First-principles data

r2SCAN+rVV10 predicts that an α-In2Se3-type monolayer of In2Se2Te (Se-In-Se-In-Te from the bottom) (the polar form is the one with its fourfold metal below, in a form with the polarity reversed, on its own relaxed lattice) (remark: not checked against measurements; rough, as the gap is nearly or fully closed) has a total-energy difference E − E(polar) of -2.03 meV per 5-atom cell.
r2SCAN+rVV10 gives α-In2Se3-type monolayer In2S2Se (S-In-Se-In-S, bottom to top) (in a form with sixfold metals and the middle anion centred (AbCaB), on its own relaxed lattice) (remark: not checked against measurements) a total-energy difference E − E(polar) of -69.44 meV per 5-atom cell.